DFT results

According to DFT-HSE06, the (-1 1 1) CuP15 surface (P-1) (P termination above P, CuP, P, P and 6 P, from the bulk band edges) has an ionization energy of 5.53 eV.
According to DFT-r2SCAN, the (1 1 0) Mn3Ta2S8 surface (Pbam) (Mn termination above S, S and Ta) has a specific surface energy of 0.20 J m-2.